According to PBE, As on a lattice site (AsGe) (site 2 of 2) in R8 Ge (1-in-32 replacement) has an average DOS within approximately ±0.4 eV of the Fermi level of 0.192 states/eV per atom. According to LDA, a 2D slab of As2Sb2Se3Te3 (space group Cm) (layer count 1) has an energy of cleavage of 0.46 J/m^2. According to PBEsol, BaSr2Ti3O9 (space group P3m1) has a m_e* of 0.68 m0. At the r2SCAN+D4 level, Sb incorporated on the Si sublattice (SbSi) in beta-Si3N4 (space group P63/m) (1-in-18 replacement) (remark: doubtful: it includes the strain energy of another functional's geometry) shows a substitution energy E_sub of 7.22 eV.